Simulation summary

YSn₃ (#225)
functional: rev-vdW-DF2
atomic volume: 28.8 Å³/atom